Calculated properties

[the study of a defect (r²SCAN+rVV10, against HSE06's band edges)] trigonal Bi4SiSe7 in P-3m1, Mg interstitial: defect's formation energy in mid-gap, under the growth that favours it = -0.19 eV, interstitial's formation energy in mid-gap, from its element = -2.43 eV